Compound, Symmetry, Method, Remark, V/N [Å^3/atom]
cubic BaSrPbRuO6, "F-43m, cubic", r2SCAN+rVV10, not the ground state, 14.5